Calculated properties

1. cesium silver tantalum sulfide Cs3Ag3Ta2S8 in C2: r2SCAN+rVV10 average Bader volume per Cs atom 38.4 Å^3, average Bader volume per Ag atom 22.3 Å^3, average Bader volume per Ta atom 13.8 Å^3, average Bader volume per S atom 32.5 Å^3
2. intermetallic ScCu5Ga2 in P4/mmm: DFT-r2SCAN average Bader volume per Sc atom 10.2 Å^3, average Bader volume per Cu atom 13.4 Å^3, average Bader volume per Ga atom 15.2 Å^3
3. ordered Ge0.5Si0.5F3 in Fmmm: r2SCAN+rVV10 average Bader volume per Ge atom 16.0 Å^3, average Bader volume per Si atom 2.3 Å^3, average Bader volume per F atom 14.8 Å^3
4. intermetallic Pd3Cu4Au in P4/mmm: DFT-r2SCAN average Bader volume per Pd atom 15.7 Å^3, average Bader volume per Cu atom 10.8 Å^3, average Bader volume per Au atom 17.8 Å^3